Compound  Case  Method  Remark  d_TS(H–O) of the bond formed in the reaction [Å]  d_TS(O–H) of the bond cleaved in the reaction [Å]  d_TS(O–Hf) of the bond cleaved in the reaction [Å]  Lower bound on the imaginary frequency of the transition state [cm-1]  Zero-point vibrational energy correction to the reaction barrier [eV]
amorphous HfO2 surface with an OH density of 6.7 nm⁻²  reaction C5H10F3OSi* + H* → C5H11F3OSi at a full inhibitor layer of (dimethylamino)dimethyl(3,3,3-trifluoropropyl)silane (bound by SiMe2(C2H4CF3)(NMe2) + H* → SiC5H10F3* + C2H7N; 1.7 per nm²), simulation cell cross-section 1.19 nm²  r2SCAN+rVV10  one patch of a glass that a learned potential made  1.09  1.39  2.24  427  -0.09